formula  space group  theory  result
rock-salt EuTe  Fm-3m, cubic  r2SCAN+rVV10  mean phonon frequency (Eu) 84 cm-1; mean phonon frequency (Te) 97 cm-1
HfBaGe2O7  C2, monoclinic  DFT-r2SCAN  mean phonon frequency (Ba) 116 cm-1; mean phonon frequency (Hf) 158 cm-1; mean phonon frequency (Ge) 303 cm-1; mean phonon frequency (O) 450 cm-1
MnNiMg14O16  P4/mmm, tetragonal  r2SCAN+U  mean phonon frequency (Mg) 345 cm-1; mean phonon frequency (Ni) 229 cm-1; mean phonon frequency (Mn) 227 cm-1; mean phonon frequency (O) 441 cm-1
BaPt(BO3)2  R-3  DFT-r2SCAN  mean phonon frequency (Ba) 98 cm-1; mean phonon frequency (Pt) 200 cm-1; mean phonon frequency (B) 884 cm-1; mean phonon frequency (O) 516 cm-1
johachidolite (AlCaB3O7)  -  DFT-r2SCAN  mean phonon frequency (Ca) 177 cm-1; mean phonon frequency (Al) 429 cm-1; mean phonon frequency (B) 853 cm-1; mean phonon frequency (O) 584 cm-1
Fe2HfGe  Fm-3m  DFT-r2SCAN  mean phonon frequency (Fe) 243 cm-1; mean phonon frequency (Hf) 154 cm-1; mean phonon frequency (Ge) 191 cm-1
CaGa2P2  P63/mmc  DFT-r2SCAN  mean phonon frequency (Ca) 178 cm-1; mean phonon frequency (Ga) 165 cm-1; mean phonon frequency (P) 273 cm-1
NbAs  P-6m2, hexagonal  DFT-r2SCAN  mean phonon frequency (Nb) 203 cm-1; mean phonon frequency (As) 207 cm-1
Mg2BiYO6  R3, rhombohedral  DFT-r2SCAN  mean phonon frequency (Y) 185 cm-1; mean phonon frequency (Bi) 160 cm-1; mean phonon frequency (Mg) 320 cm-1; mean phonon frequency (O) 419 cm-1
MgBr2·2H2O  C2/m, monoclinic  r2SCAN+rVV10  mean phonon frequency (Mg) 254 cm-1; mean phonon frequency (O) 388 cm-1; mean phonon frequency (H) 1609 cm-1; mean phonon frequency (Br) 99 cm-1
CuAgS  Cmcm, orthorhombic  DFT-r2SCAN  mean phonon frequency (Ag) 75 cm-1; mean phonon frequency (Cu) 120 cm-1; mean phonon frequency (S) 263 cm-1
CaN2H4  P2_1/c, monoclinic  DFT-r2SCAN  mean phonon frequency (Ca) 202 cm-1; mean phonon frequency (N) 427 cm-1; mean phonon frequency (H) 1551 cm-1
SnSr5Se6  C2/m, monoclinic  r2SCAN+rVV10  mean phonon frequency (Sr) 117 cm-1; mean phonon frequency (Sn) 73 cm-1; mean phonon frequency (Se) 119 cm-1
CTAS (TaAl3Ca3Si2O14)  -  DFT-r2SCAN  mean phonon frequency (Ca) 193 cm-1; mean phonon frequency (Al) 461 cm-1; mean phonon frequency (Ta) 178 cm-1; mean phonon frequency (Si) 593 cm-1; mean phonon frequency (O) 490 cm-1
CuC10N3H9Cl2  C2  r2SCAN+rVV10  mean phonon frequency (Cu) 180 cm-1; mean phonon frequency (C) 865 cm-1; mean phonon frequency (N) 754 cm-1; mean phonon frequency (H) 1675 cm-1; mean phonon frequency (Cl) 147 cm-1
AgSi2BO6  C2/c, monoclinic  DFT-r2SCAN  mean phonon frequency (Ag) 92 cm-1; mean phonon frequency (Si) 597 cm-1; mean phonon frequency (B) 828 cm-1; mean phonon frequency (O) 543 cm-1
ZnNdAsO  P4/nmm, tetragonal  DFT-r2SCAN  mean phonon frequency (Nd) 132 cm-1; mean phonon frequency (Zn) 131 cm-1; mean phonon frequency (As) 150 cm-1; mean phonon frequency (O) 406 cm-1
m-VLaO4  -  DFT-r2SCAN  mean phonon frequency (La) 122 cm-1; mean phonon frequency (V) 424 cm-1; mean phonon frequency (O) 419 cm-1
CrHgPb2O6  P-1, triclinic  r2SCAN+rVV10  mean phonon frequency (Pb) 82 cm-1; mean phonon frequency (Hg) 98 cm-1; mean phonon frequency (Cr) 440 cm-1; mean phonon frequency (O) 399 cm-1
PdBaSe2  Cmcm, orthorhombic  r2SCAN+rVV10  mean phonon frequency 122 cm-1; Debye temperature of the mean phonon frequency 234 K; widest phonon gap 0 cm-1; zero point energy 22.7 meV/atom; isochoric specific heat at 298 K 0.240 J/(g K)
Cu2GeSeS2  Imm2  DFT-r2SCAN  mean phonon frequency 188 cm-1; Debye temperature of the mean phonon frequency 361 K; widest phonon gap 40 cm-1; zero point energy 35.0 meV/atom; isochoric specific heat at 298 K 0.401 J/(g K)
Ba3TeSe2  P-3m1  r2SCAN+rVV10  mean phonon frequency (Ba) 85 cm-1; mean phonon frequency (Te) 87 cm-1; mean phonon frequency (Se) 106 cm-1
Ba2AgSb  Fm-3m  r2SCAN+rVV10  mean phonon frequency (Ba) 72 cm-1; mean phonon frequency (Ag) 51 cm-1; mean phonon frequency (Sb) 86 cm-1
PtTe  R-3m, rhombohedral  r2SCAN+rVV10  mean phonon frequency (Pt) 116 cm-1; mean phonon frequency (Te) 126 cm-1
Ba4GeP  P4/mmm, tetragonal  DFT-r2SCAN  mean phonon frequency (Ba) 65 cm-1; mean phonon frequency (Ge) 103 cm-1; mean phonon frequency (P) 164 cm-1
Ba7FeB6O18  R-3, rhombohedral  r2SCAN+U  mean phonon frequency (Ba) 93 cm-1; mean phonon frequency (Fe) 217 cm-1; mean phonon frequency (B) 850 cm-1; mean phonon frequency (O) 426 cm-1
CrNdOSe2  C2/m, monoclinic  DFT-r2SCAN  mean phonon frequency (Nd) 123 cm-1; mean phonon frequency (Cr) 232 cm-1; mean phonon frequency (O) 404 cm-1; mean phonon frequency (Se) 155 cm-1
CdBeTe2  Pmc21  r2SCAN+rVV10  mean phonon frequency (Cd) 101 cm-1; mean phonon frequency (Be) 402 cm-1; mean phonon frequency (Te) 112 cm-1
FeH6P3O6  R-3, rhombohedral  r2SCAN+rVV10  mean phonon frequency (Fe) 240 cm-1; mean phonon frequency (H) 1419 cm-1; mean phonon frequency (P) 500 cm-1; mean phonon frequency (O) 469 cm-1
In3YS6  P2_1/m, monoclinic  DFT-r2SCAN  mean phonon frequency (Y) 138 cm-1; mean phonon frequency (In) 113 cm-1; mean phonon frequency (S) 234 cm-1
FeCu2SiSe4  I-42m, tetragonal  DFT-r2SCAN  mean phonon frequency (Cu) 124 cm-1; mean phonon frequency (Fe) 166 cm-1; mean phonon frequency (Si) 344 cm-1; mean phonon frequency (Se) 161 cm-1
CaN2  I4/mmm, tetragonal  DFT-r2SCAN  mean phonon frequency (Ca) 190 cm-1; mean phonon frequency (N) 459 cm-1